* rhombohedral RhTeS2 (11-20) surface (space group R-3m, no. 166), slab thickness = 3.5 Å: r²SCAN+D3(BJ)-ATM+SOC work function 5.15 eV
* tetragonal Ag2Cu3 (101) surface (space group I4/mmm, no. 139), slab thickness = 8.2 Å: r²SCAN+SOC N(E) within ~0.2 eV of EF 0.338 states/eV per atom
* monoclinic Zr6C2N3O (space group C2/m, no. 12): r²SCAN compression modulus 237 GPa
* orthorhombic PdAu4In2 (space group Cmmm, no. 65), In_Au[0] (site 2 of 2), 28-atom cell, μi = μi(pure element): r²SCAN+SOC (remark: doubtful: it includes the strain energy of another functional's geometry) defect formation enthalpy ΔHf 0.13 eV
* RbMnSe2 (space group I-4m2), (100) surface, 7.9 Å film: vdW-DF-cx N(E) within ~0.2 eV of EF 0.482 states/eV per atom, electron spin polarization in an energy window around EF 92.50 %, largest single-site spin moment (m_max) 3.872 μ_B
* orthorhombic La2CoPt3Ge4 (space group C222, no. 21), Au_Pt (4-fold site), 1 of 9 replaced: GGA-PBEsol energy of substitution 0.95 eV
* HgZn3S3Se (space group R3m): HSE06 cell length a 3.965 Å, lattice parameter c 39.06 Å, ρ 5.356 g/cm^3, average nearest-neighbor distance 2.376 Å, minimum atomic pair distance r_min 2.335 Å
* trigonal SrCa2O3 (space group P-3m1, no. 164): sX-LDA computed E_gap 4.78 eV
* orthorhombic MoReS2Te2 (space group Imm2, no. 44), Va_Mo[0], 24-atom supercell: r²SCAN N(E) within ~0.4 eV of EF 0.403 states/eV per atom
* orthorhombic Zr2MoGe6 (001) surface (space group C222, no. 21), slab thickness = 6.9 Å: GGA-PBEsol (remark: doubtful) N(E) within ~0.2 eV of EF 0.655 states/eV per atom
* HfTa2WC4 (space group Cm): r²SCAN cell volume per atom 11.2 Å^3/atom
* monoclinic ordered Ge2Sb2S2.5Te2.5 (space group Cm, no. 8), As_S (site 3 of 5), 20% As-doped: rVV10 mean dopant-site bond length (CN = 3) 2.579 Å, volumetric strain based on volume per atom 1.303 %
* cubic ordered PtSe0.25S0.75 (space group Pm-3m, no. 221): SevenNet-l3i5 (machine-learned potential) (remark: doubtful: the cell and its end members may not have kept one structure) formation energy referenced to the Fm-3m phases of PtS and PtSe 10.99 meV/atom
* hexagonal Hf4C3Ge (space group P6_3/mmc, no. 194), Va_Hf[0] (6-fold site), 48-atom cell, μi = μi(pure element): WC (remark: doubtful: it includes the strain energy of another functional's geometry) defect formation enthalpy ΔHf 8.49 eV
* tetragonal YScPd2 (110) surface (space group P4/mmm, no. 123), slab thickness = 9.5 Å: HSE06 (remark: doubtful: it includes the strain energy of another functional's geometry) specific surface energy 1.07 J/m²
* tetragonal Au3Ag (space group I4/mmm, no. 139): HISS computed E_gap 0.00 eV
* rhombohedral Ca3Zn5Ru2O12 (space group R32, no. 155): GGA-PBEsol cell volume per atom 11.6 Å^3/atom
* tetragonal Ag2CdSnTe4 (space group I-42m, no. 121), Sb_Te, 1 of 16 replaced: BLYP (remark: doubtful: it includes the strain energy of another functional's geometry) energy of substitution 0.84 eV
* AgAuPdSn (space group P3m1), (11-20) surface, 9.2 Å film: TM computed E_gap 0.00 eV
* Ba4SbBr5 (space group C2/m): GGA-PBEsol Debye temperature from elastic constants 129.5 K
* monoclinic K2NH5 (space group Cm, no. 8): r²SCAN (remark: doubtful) CBM effective mass 2.97 m0
* triclinic Pd5S2 (space group P-1, no. 2), Va_Pd[0] (4-fold site), 28-atom supercell, S-rich conditions: r²SCAN+SOC (remark: doubtful: it includes the strain energy of another functional's geometry) defect formation enthalpy ΔHf 0.00 eV
* tetragonal Zr4NbPd3 (space group P4/mmm, no. 123): HSE06 computed E_gap 0.00 eV
* trigonal BaYPt2P2 (space group P-3m1, no. 164), P_i[0], 24-atom supercell: GGA-PBEsol N(E) within ~0.4 eV of EF 0.394 states/eV per atom
* monoclinic Cr4Co3IrC2 (space group Cm, no. 8): GGA-PBEsol ρ 9.834 g/cm^3, average nearest-neighbor distance 2.150 Å, cell length a 16.77 Å, b 2.663 Å, lattice parameter c 4.564 Å, angle between the a and c axes of the conventional cell 95.11 °
* CrPt5, film, in (010) orientation,, ~12 Å thick, outermost Pt replaced by Ir: PBEsol+DMFT largest long-lived d-shell local moment in the paramagnetic state 1.571 μ_B, maximum instantaneous local moment of a d shell 2.491 μ_B, quasiparticle mass renormalization 1.802
* monoclinic ordered In0.25Ga0.75As0.5Sb0.5 (space group C2, no. 5), Al_Ga (site 2 of 2), 1 of 12 replaced: SCAN+rVV10 (remark: doubtful: it includes the strain energy of another functional's geometry) energy of substitution -0.29 eV
* Sc3AgIn2 (space group P-3m1), Au substituting for Ag, 1 in 6: PET-OMAD-S (machine-learned potential) energy of substitution -0.93 eV
* orthorhombic Ca3TaN3 (001) surface (space group Cmcm, no. 63), slab thickness = 12.7 Å: HSE06 computed Eg (direct) 0.751 eV
* monoclinic tribarium tungstate (Ba3WO6) (space group P2_1/c, no. 14), N_O (site 1 of 3), 8.33% N-doped: TASK net spin magnetization integrated over the cell 0.999 μ_B, largest single-site spin moment (m_max) 0.624 μ_B
* MoP2 (space group Cmc21): optB88-vdW N(E) within ~0.4 eV of EF 0.180 states/eV per atom
* B1 magnesium selenide, Co_Mg, 1 of 27 replaced: r²SCAN net spin magnetization integrated over the cell 3 μ_B, largest single-site spin moment (m_max) 2.480 μ_B